According to PET-OMat-S (machine-learned potential), CoHf6Ni3Si6 (Cm) (biaxially strained by +1.5% in the (001) plane) has an energy relative to the unstrained cell of 6.425 meV/atom and a mean in-plane stress, positive in tension of 4.383 GPa.

At the PET-OMat-S (machine-learned potential) level, an atomically thin sheet of molybdenum ditelluride (MoTe2) (+1.2% equibiaxial in-plane strain) shows an energy relative to the unstrained cell of 3.354 meV/atom and a mean in-plane stress, positive in tension of 1.197 N/m.